First-principles data

MgZn$_{3}$Si$_{2}$O$_{8}$ (C2), neutral Zn vacancy (site 1 of 2), 28-atom host supercell, chemical potentials taken from the elemental phases | r2SCAN meta-GGA | E$_{form}$ 7.11 eV
ScZr$_{4}$Se$_{8}$ (R$\bar{3}$m), neutral Zr vacancy (site 2 of 2), 26-atom host supercell, chemical potentials taken from the elemental phases | r2SCAN meta-GGA | E$_{form}$ 4.57 eV
Ti$_{5}$VC$_{3}$N$_{3}$ (Pm), neutral Ti vacancy (next to 1 C and 5 N), 24-atom host supercell, chemical potentials taken from the elemental phases | DFT-LDA (remark: doubtful: it includes the strain energy of another functional's geometry) | E$_{form}$ 5.51 eV
YRu6As4 (P-6m2), neutral Ru vacancy (12-fold site), 33-atom cell, from the pure elements | r²SCAN+D3(BJ) (remark: doubtful: it includes the strain energy of another functional's geometry) | E$_{form}$ 0.83 eV
Hf$_{3}$ZrC$_{4}$ (P4/mmm), neutral Zr vacancy, 32-atom host supercell, chemical potentials taken from the elemental phases | PET-MAD-S 1.6 (machine-learned potential) | E$_{form}$ 9.15 eV
Ti$_{3}$Mo$_{13}$ (Amm2), neutral Mo vacancy (site 4 of 7), 32-atom supercell, Ti-rich conditions | MACE-MPA-0 (machine-learned potential) | E$_{form}$ 3.20 eV
La4Si3 (I-43d), neutral Si vacancy, 28-atom cell, La-rich | HSE06 hybrid DFT (remark: doubtful: it includes the strain energy of another functional's geometry) | E$_{form}$ 0.44 eV
Sr$_{2}$SnGe$_{2}$ (P4/mbm), neutral Ge vacancy, 30-atom host supercell, chemical potentials taken from the elemental phases | r2SCAN meta-GGA | E$_{form}$ 0.61 eV
hexagonal Laves phase GdOs$_{2}$, neutral Gd vacancy, 36-atom supercell, Gd-rich conditions | PET-OMat-S (machine-learned potential) | E$_{form}$ 3.49 eV
Mg$_{2}$ZnO$_{3}$ (Ama2), neutral interstitial Mg, 24-atom host supercell, chemical potentials taken from the elemental phases | r2SCAN meta-GGA | E$_{form}$ -0.95 eV
SnSi6 (C2/m), neutral Sn vacancy, 42-atom cell, Sn-rich | DFT (PBEsol) (remark: doubtful) | E$_{form}$ 2.79 eV
Ga7P3As2Sb2 (Cm), neutral Sb-on-P antisite (site 2 of 3), 42-atom cell, from the pure elements | r²SCAN+SOC (remark: doubtful: it includes the strain energy of another functional's geometry) | E$_{form}$ 0.54 eV